At the transition-state theory on HSE06-D3(BJ)//r²SCAN+rVV10 level, the reaction Si-H* + AlMe3 → Si-AlMe2* + CH4 (ligand exchange on a hydrogen-ended surface) on H/Si0.5Ge0.5(100)-(2×1) with 1 H on every dimer atom (lateral cell area of 1.22 nm²) (remark: not checked against measurements; one random arrangement of the alloy) shows a log10 of the rate constant of crossing the barrier in s⁻¹ (from the adsorbed state, 300 °C) of 4.3 and a log10 of the rate constant of crossing the barrier in s⁻¹ (from the adsorbed state, 400 °C) of 5.5.
According to transition-state theory on ωB97M-V//r²SCAN+rVV10 with a CCSD(T) cluster correction, the reaction Si-H* + AlEt3 → Si-AlEt2* + C2H6 (ligand exchange on a hydrogen-ended surface) on silicon (100)-(2×1) surface, dimer dangling bonds each saturated by one H (lateral cell area of 1.18 nm²) (remark: not checked against measurements) has a log10 of the rate constant of crossing the barrier in s⁻¹ (from the adsorbed state, 100 °C) of -2.0, a log10 of the rate constant of crossing the barrier in s⁻¹ (from the adsorbed state, 200 °C) of 1.1, a log10 of the rate constant of crossing the barrier in s⁻¹ (from the adsorbed state, 300 °C) of 3.1 and a log10 of the rate constant of crossing the barrier in s⁻¹ (from the adsorbed state, 400 °C) of 4.5.
At the transition-state theory on ωB97M-V//r²SCAN+rVV10 level, the reaction O-WF5* + H2O + H2O → O-WF4(OH)* + HF + H2O (co-reactant's ligand exchange; following O-H* + WF6 → O-WF5* + HF; the grafted W is bonded to one O of the surface) on α-cristobalite SiO2(101) with 4.9 single silanols per nm² (1.63 nm² cell) (remark: r2SCAN+rVV10 missed its lab check on barriers; the products lie above the transition state) shows a log10 of the rate constant of crossing the barrier in s⁻¹ (from the adsorbed state, 100 °C) of 0.6, a log10 of the rate constant of crossing the barrier in s⁻¹ (from the adsorbed state, 200 °C) of 3.0, a log10 of the rate constant of crossing the barrier in s⁻¹ (from the adsorbed state, 300 °C) of 4.5 and a log10 of the rate constant of crossing the barrier in s⁻¹ (from the adsorbed state, 400 °C) of 5.5.